- chalcopyrite BeGeAs2: r2SCAN+rVV10 net moment 0.0 μB/atom
- tetragonal Cu1 F6 Fe1 Rb2 (I4/mmm, #139): r2SCAN+U (remark: the magnetic order is undecided) net moment 0.0 μB/atom